Simulation summary

CdPb2SnTe3S [#6]; HSE06; calculated E_gap 0.2 eV